DFT results

Crystal  Symmetry  System  Functional  Remark  Result
Nb₄Ba₃O₁₂  Im3̄m, #229  neutral vacancy on the Ba sublattice, 38-atom cell, from the pure elements  r2SCAN  -  energy of formation 4.3 eV
ZrTiN  C2/m  (001) surface, 14.8 Å film  r2SCAN  -  density of states within about 0.2 eV of the Fermi energy 0.817 states/eV per atom
Ga₂ZnMgSr  I4̄m2, #119  Li atom occupying a Ga lattice site, 1 in 10  LDA  -  density of states within about 0.4 eV of the Fermi energy 0.458 states/eV per atom
Zn₂CuP₂O₈  P1̄, #2  -  DD-r²SCANH  doubtful  theoretical width of the largest electronic gap close to E_F 5.633 eV
Cd2ZnS3  Cm  -  rSCAN  -  theoretical band-gap energy 1.6 eV
ordered Sc₀.₂₅In₀.₅Ga₀.₂₅N  Cm, #8  Mg atom occupying a Sc lattice site, 1 in 4  LDA  -  theoretical width of the largest electronic gap close to E_F 1.128 eV; theoretical energy separation between the highest filled and lowest empty states 0.000 eV
AlNbO4  P2/c  neutral Nb-on-Al antisite, 48-atom cell, from the pure elements  HSE06  doubtful: it includes the strain energy of another functional's geometry  energy of formation 2.8 eV
AgRb₂Cl₇ (0 1 0)  C2/m, #12  10.3 Å film  HSE06  -  theoretical band-gap energy 1.7 eV
HgSn₅Se₆  C2/m, #12  -  r²SCAN+SOC  -  density of states within about 0.4 eV of the Fermi energy 0.269 states/eV per atom
Cu₁₅Ni  P6̄m2, #187  neutral interstitial H atom, 48-atom cell, Cu-rich  r2SCAN  -  energy of formation 0.2 eV
ZnLi₂SiS₄  I4̄, #82  -  HISS  -  theoretical min. direct gap 4.977 eV
HgZnSe2  Pna21  -  r²SCAN+D4  -  theoretical band-gap energy 0.5 eV
Zn₅Au₇La  C2, #5  neutral vacancy on the Au sublattice (next to 9 Au, 1 La and 4 Zn), 26-atom cell, from the pure elements  MACE-MPA-0 (machine-learned potential)  doubtful  energy of formation 0.6 eV
CsNiBr3  P63/mmc  (11-20) surface, 14.8 Å film  optPBE-vdW  -  electron affinity (EA) 4.9 eV
ZnCaO₂ (101̄0)  P3₁21, #152  11.0 Å film  MACE-MPA-0 (machine-learned potential)  -  surface energy σ 0.9 J/m^2
Co₄LaB  P6/mmm, #191  Sr atom occupying a La lattice site (20-fold site), 1 in 6  HSE06  doubtful: the cells may be in different spin or electronic states, so their differences needn't come from the stated change  density of states within about 0.4 eV of the Fermi energy 0.379 states/eV per atom; spin polarisation near the Fermi level -21.77 %; net spin magnetic moment per cell 31.11 μB; highest spin magnetic moment among all atomic sites 1.964 μB